DFT results

Q: What does PBEsol on rescaled r2SCAN geometries give for the Cl interstitial in Ti2AlN (P6_3/mmc) (most stable site, Cl next to 2 Ti and 3 Al, Cl taken from HCl with release of H2) (remark: not checked against measurements)?
A: The energy of solution ΔE_sol (ZPE not included) is 2.74 eV and the ZPE-corrected solution energy (ZPE from r2SCAN) is 2.75 eV.

Task: estimate the PBEsol on rescaled r2SCAN geometries result for the Ru-O complex (substitutional Ru and off-center substitutional O on two Ir sites) in Ir (Fm-3m) (108-site supercell) (remark: the same calculation in r2SCAN missed its lab check on indium's pairs in Cu and Ag; may include binding to the vacancy beside O).
Answer: binding energy Eb in the most energetically favorable arrangement identified (positive values indicate attraction) 0.238 eV

Task: estimate the r2SCAN+rVV10//rev-vdW-DF2 result for the reaction CH3OH* → CH3O* + H* on Mo(110) precovered with 6.2 I per nm² (1.12 nm² cell) (remark: not checked against measurements).
Answer: energy change of the surface reaction, each species adsorbed on its own -1.50 eV

Task: estimate the HSE result for a F–Mg defect pair (F_{i}–Mg_{Si}) in 4H-SiC (P6_3mc) (4H polytype, charge +1, spin 1, on the quasi-cubic site of Si, about Cs symmetry, nucleus: Si with 4 C at 1.85 to 1.89 Å, 1.85 Å from the atom with the most spin, mean of 2 alike, the higher in isotropic coupling's size of 2 such).
Answer: spin-up minus spin-down electron count in the atom's Voronoi cell 0.000 electrons, PAW-sphere s spin population of the atom -0.003 electrons, atomic p spin population ρp (PAW sphere) -0.007 electrons and d-projected spin magnetization within the atom's PAW sphere 0.008 electrons

Task: estimate the HSE06+D3(BJ)//r2SCAN+rVV10 result for Al single adatom on one-layer WS2, 1.5% biaxial stretch (remark: the same calculation in r2SCAN+rVV10 missed its lab check on metal adatoms; the program warned about an electronic state; may depend on the cell and k-mesh).
Answer: adsorption energy relative to the free atom (negative = bound) -1.372 eV

Q: What does r2SCAN+rVV10//rev-vdW-DF2 give for the reaction Ni(dmap)2* → Ni(CH3N(CH3)CH2C(CH3)O)(dmap)* + H* on Al/Ni-terminated NiAl(110) precovered with 7.3 CH3 per nm² (1.64 nm² cell, dmap: 1-dimethylamino-2-propoxide) (remark: the same calculation in rev-vdW-DF2 missed its lab check on clean surfaces' barriers)?
A: The forward barrier Ea,fwd, referenced to the adsorbed reactant is 1.23 eV and the transition-state energy relative to the gas-phase reactant is 0.39 eV.

Q: What does rev-vdW-DF2 give for SiCH3 adsorbed on the CH3-precovered Si-terminated NiSi2(111) surface (5.2 CH3/nm²) (1.15 nm² cell) (remark: this method missed its lab check on clean surfaces)?
A: The E_form (ref. CH4(g), SiH4(g), H2(g)) is 0.21 eV and the coverage-induced change in adsorption energy from the clean surface (positive if weaker) is 0.11 eV.

Task: estimate the DD-PBE0 result for N occupying the oxygen site in amorphous 2:2:1 In-Ga-Zn oxide (at an O site originally bonded to Ga at 1.85 Å, Ga at 1.86 Å, In at 2.25 Å, Fermi level at the conduction band minimum, against ½N2 and ½O2) (remark: a learned potential made the glass; not checked against measurements, and a related check on crystals missed; one site in one model; includes a lasting rearrangement of the glass).
Answer: E_f (q = -1) 3.72 eV

Q: What does harmonic transition-state theory on rev-vdW-DF2 give for the reaction HCHO* → CH2* + O* on Ru(0001) precovered with 2.0 CH2CHCHCH2 per nm² (1.02 nm² cell) (remark: this method missed its lab check on clean surfaces' barriers; any barrier to entering the layer is left out)?
A: The log10 of the unblocked reaction probability per gas-surface encounter at 300 °C (no blocking by the layer) is -0.1.

Task: estimate the rev-vdW-DF2 result for layer of Ru adatoms on the (110) surface of RuAl with mixed Al-Ru termination (1.01 nm² cell) (remark: not checked against measurements).
Answer: ΔEf per adsorbate at 1.0 nm^-2 vs. Ru(s), mean 1.53 eV, ΔEf per adsorbate at 15.8 nm^-2 vs. Ru(s), mean 0.47 eV and ΔEf per adsorbate at 16.8 nm^-2 vs. Ru(s), mean 0.49 eV

Task: estimate the r²SCAN result for Mg on Hf's site next to Y on Hf's site in HfO2 (Pca21) (in its lowest form at each charge) (remark: the pair may not be bound; its two charges lie on unlike sites or axes; not checked against measurements).
Answer: (-/3-) charge transition level above the VBM 0.77 eV, pressure coefficient of the (-1/-3) charge transition level with respect to the valence band edge 10 meV/GPa and pressure coefficient of EC − ε(-1/-3) 1 meV/GPa

Q: What does LC-ωPBE-D3(BJ)/SMD//B3LYP-D4 give for the aqueous cleavage of the Si-N bond of Si(SiH3)(NH2)2-NHSiH3 (a cluster model of silicon-rich nitride) by HF with H3O⁺ (3 further explicit waters, etchant at 1 mol/L, its parts already together, associative path) (remark: this method missed its lab check; probably overstates the barrier, as another protonated group would leave first; ωB97M-V's Si-N barriers are far below those from measured etch rates)?
A: The Δ‡G at 25 °C (greatest increase from the reactants or any preceding local minimum, counting those off the path) is 38.5 kJ mol⁻¹ and the lg(k/s⁻¹) per bond from Eyring theory at 25 °C and c(preassociated etchant) = 1 mol/L is 6.0.

Q: What does r2SCAN ΔSCF give for a Zn atom (neighbours O at 1.95, 2.03 and 2.06 Å; H at 1.67 Å; nearest metal In at 3.01 Å; 1.67 Å from the defect) at an O vacancy holding two H (charge +2; as one H on metal and a hydroxyl; the missing O was bonded to 2 In and 1 Zn; nearest metals Zn at 1.8 Å, In at 2.2 Å, In at 2.5 Å, In at 3.4 Å and In at 3.4 Å) in amorphous ternary oxide containing indium and zinc in a mole ratio of 5 to 1 (remark: not checked against measurements; a learned potential made the glass; without the cell's charged background, about 0.2 eV higher per unit of positive charge)?
A: The EB(Zn 2p) − ⟨EB(Zn 2p, defect-free film)⟩ is 0.65 eV.

Task: estimate the RPBE//r2SCAN+rVV10 result for the reaction O-H* + SiMe3(NHSiMe3) + MeNH2 → O-SiMe3* + SiMe3(NH2) + MeNH2 (first ligand exchange) on (101) face of α-cristobalite (SiO2) bearing 4.9 single silanols (≡Si–OH) per square nanometre (1.63 nm² cell) (remark: r2SCAN+rVV10 missed its lab check on barriers; a higher saddle may lie on the way; a lower path may exist; the saddle covers only a later part of the step).
Answer: activation energy from the adsorbed state 1.10 eV, energy of the activated complex with the isolated reactants taken as zero 0.99 eV and overall kinetic barrier (largest E_later − E_earlier over all pairs of states, counting desorption) 1.10 eV

Task: estimate the LAK on r2SCAN geometries result for an O atom (bonded to 1 Ga and 3 Zn; 3.63 Å from the defect) at an O vacancy (charge +2; the missing O was bonded to 2 Ga and 1 Zn; nearest metals Zn at 2.3 Å, Ga at 2.9 Å, Ga at 2.9 Å, Zn at 3.0 Å and Zn at 3.2 Å) in amorphous Ga-Zn oxide (Ga:Zn = 1:5) (remark: such values missed their lab check; a learned potential made the glass; includes a lasting rearrangement of the glass).
Answer: C_Q(¹⁷O) -2.47 MHz

Task: estimate the transition-state theory with Eckart tunneling on PBE0-D3(BJ)//ωB97X-D3(BJ) result for the gas-phase reaction Hf(CH3O)(MeCp)2(CH3) + HOSiH2OSiH2OH → Hf(OSiH2OSiH2OH)(CH3O)(MeCp)(CH3) + MeCpH (path: direct proton transfer from the second OH; second reactant: a molecular model of a pair of neighbouring silanols; surface modeled: silica; MeCpH: 1-methylcyclopentadiene) (remark: not checked against measurements; part of the path wasn't followed, so the barrier may be higher).
Answer: log10 of the high-pressure-limit rate constant (cm³ molecule⁻¹ s⁻¹) at 100 °C -19.7, log10 of the high-pressure-limit rate constant (cm³ molecule⁻¹ s⁻¹) at 200 °C -19.3, log10 of the high-pressure-limit rate constant (cm³ molecule⁻¹ s⁻¹) at 300 °C -19.0 and log10 of the high-pressure-limit rate constant (cm³ molecule⁻¹ s⁻¹) at 400 °C -18.7